First-principles data

crystal	symmetry	theory	bulk modulus [GPa]
Na2VBiO6	R3	PET-MAD-S 1.6 (machine-learned potential)	78